DFT results

Crystal	Space group	System	Functional	Remark	Result
GaB3N2P2	Cm	-	PET-OMAD-S (machine-learned potential)	-	volume 11.0 Å³ per atom
Li5Mg	P-62m	(10-10) surface, 4.6 Å film	DFT-PBE	doubtful: it includes the strain energy of another functional's geometry	surface energy 0.50 J/m²
In2PAs	R3m	(11-20) surface, 10.6 Å film	DFT-HSE06	-	computed smallest direct gap 1.527 eV
LuYO3	P3m1	-	CHGNet 0.3.0 (machine-learned potential)	-	volume 13.3 Å³ per atom